[r2SCAN+SOC] BaIr [P63/mmc], Pt-on-Ir substitution (site 1 of 2), substituted fraction x = 1/16: average DOS within approximately ±0.4 eV of the Fermi level = 1.053 states/eV per atom
[HSE] Ga6N3As2Sb [Cm]: average DOS within approximately ±0.4 eV of the Fermi level = 0.088 states/eV per atom
[GGA-PBEsol] Rh4Cu5 [I4/mmm], neutral interstitial N, simulation box of 27 atoms: average DOS within approximately ±0.4 eV of the Fermi level = 0.976 states/eV per atom
[r²SCAN] MnAl [Pm-3m], Si-on-Al substitution, substituted fraction x = 1/16: average DOS within approximately ±0.4 eV of the Fermi level = 0.532 states/eV per atom, near-EF spin polarization = -39.76 %, total magnetic moment per cell = 51.27 Bohr magnetons, maximum spin magnetic moment on a single atom = 3.344 Bohr magnetons
[HISS] L21 MnCo2Si: average DOS within approximately ±0.4 eV of the Fermi level = 0.365 states/eV per atom, near-EF spin polarization = -21.21 %, maximum spin magnetic moment on a single atom = 3.651 Bohr magnetons [measured: ordered moment = 3.6 μB (L21, for Mn)]
[HSE] Sc7Te [Cmcm]: average DOS within approximately ±0.4 eV of the Fermi level = 0.857 states/eV per atom
[AM05] YGeS [I4/mmm], Si substituting for Ge, 1 in 10: average DOS within approximately ±0.4 eV of the Fermi level = 0.371 states/eV per atom
[HSE] MoNi5 [F-43m], Fe substituting for Mo, 1 in 4: average DOS within approximately ±0.4 eV of the Fermi level = 0.386 states/eV per atom, near-EF spin polarization = 2.94 %, total magnetic moment per cell = 12.96 Bohr magnetons, maximum spin magnetic moment on a single atom = 3.715 Bohr magnetons